Crystal	Space group	Functional	Result
ScRuGa3	Pm-3m	r2SCAN	average QTAIM charge of Sc 1.50 e; average QTAIM charge of Ru -1.09 e; average QTAIM charge of Ga -0.14 e
Y2FeAlO6	P2_1/c	r²SCAN+U	average QTAIM charge of Y 2.24 e; average QTAIM charge of Fe 1.90 e; average QTAIM charge of Al 2.59 e; average QTAIM charge of O -1.49 e
vanadium dioxide (VO2)	Pca2_1	r²SCAN+U	average QTAIM charge of V 2.22 e; average QTAIM charge of O -1.11 e
MgInSn	I4mm	r2SCAN	average QTAIM charge of Mg 1.40 e; average QTAIM charge of In -0.57 e; average QTAIM charge of Sn -0.83 e
K4La3AcSe8	R-3m	r²SCAN+rVV10	average QTAIM charge of K 0.80 e; average QTAIM charge of La 1.86 e; average QTAIM charge of Ac 1.99 e; average QTAIM charge of Se -1.35 e
AgPdTe4	P2/m	r²SCAN+rVV10	average QTAIM charge of Ag 0.11 e; average QTAIM charge of Pd -0.18 e; average QTAIM charge of Te 0.02 e
Rb4K2Fe2O5	C2/m	r²SCAN+U	average QTAIM charge of Rb 0.80 e; average QTAIM charge of K 0.80 e; average QTAIM charge of Fe 1.12 e; average QTAIM charge of O -1.40 e
Rb2Nb(IO3)6	R-3	r2SCAN	average QTAIM charge of Rb 0.90 e; average QTAIM charge of Nb 2.63 e; average QTAIM charge of I 2.69 e; average QTAIM charge of O -1.14 e
WMo2Te4Se2	P3m1	r²SCAN+rVV10	average QTAIM charge of W 1.22 e; average QTAIM charge of Mo 0.65 e; average QTAIM charge of Te -0.32 e; average QTAIM charge of Se -0.62 e
Y6Fe2Cu	Immm	r2SCAN	average QTAIM charge of Y 1.00 e; average QTAIM charge of Fe -1.87 e; average QTAIM charge of Cu -2.24 e
ZnBe2Se3	Cc	r2SCAN	average QTAIM charge of Zn 0.82 e; average QTAIM charge of Be 1.64 e; average QTAIM charge of Se -1.36 e
Sc4C2SbSe	P-6m2	r2SCAN	average QTAIM charge of Sc 1.70 e; average QTAIM charge of C -2.22 e; average QTAIM charge of Sb -1.06 e; average QTAIM charge of Se -1.32 e
AgBi5Se8	F-43m	r²SCAN+rVV10	average QTAIM charge of Ag 0.40 e; average QTAIM charge of Bi 1.17 e; average QTAIM charge of Se -0.78 e
LaNiPd	Immm	r2SCAN	average QTAIM charge of La 1.55 e; average QTAIM charge of Ni -0.56 e; average QTAIM charge of Pd -0.99 e
Nb2NiB2	Cmmm	r2SCAN	average QTAIM charge of Nb 1.28 e; average QTAIM charge of Ni -0.67 e; average QTAIM charge of B -0.94 e
ZrTiNi	Pnma	r2SCAN	average QTAIM charge of Zr 1.19 e; average QTAIM charge of Ti 1.08 e; average QTAIM charge of Ni -2.27 e
X1-lutetium oxyorthosilicate	-	r2SCAN	average QTAIM charge of Lu 2.24 e; average QTAIM charge of Si 3.31 e; average QTAIM charge of O -1.56 e
Rb2KPbCl6	P2_1/c	r²SCAN+rVV10	average QTAIM charge of Rb 0.87 e; average QTAIM charge of K 0.85 e; average QTAIM charge of Pb 1.50 e; average QTAIM charge of Cl -0.68 e
B-type dysprosia	-	r2SCAN	average QTAIM charge of Dy 2.15 e; average QTAIM charge of O -1.43 e
RbTlCuCl4	P2_1/m	r²SCAN+U+rVV10	average QTAIM charge of Rb 0.86 e; average QTAIM charge of Tl 0.79 e; average QTAIM charge of Cu 0.94 e; average QTAIM charge of Cl -0.65 e
Mg14TiVO16	Pmmm	r²SCAN+U	average QTAIM charge of Mg 1.74 e; average QTAIM charge of Ti 1.51 e; average QTAIM charge of V 1.45 e; average QTAIM charge of O -1.71 e
CaPt4Sb2	P4_2/mnm	r2SCAN	average QTAIM charge of Ca 1.45 e; average QTAIM charge of Pt -0.61 e; average QTAIM charge of Sb 0.49 e
LiTa4O8	Cm	r2SCAN	average QTAIM charge of Li 0.93 e; average QTAIM charge of Ta 2.34 e; average QTAIM charge of O -1.29 e
Ba2HfTiO6	P4mm	r2SCAN	average QTAIM charge of Ba 1.58 e; average QTAIM charge of Hf 2.66 e; average QTAIM charge of Ti 2.31 e; average QTAIM charge of O -1.35 e